Computed values

compound; case; method; net atomic charge from Bader analysis for one Al atom 4.7 Å from the center of the defect [e]
α-aluminium oxide; complex formed by H in an interstitial position and a F substitutional on O, charge state 0; r²SCAN; 2.51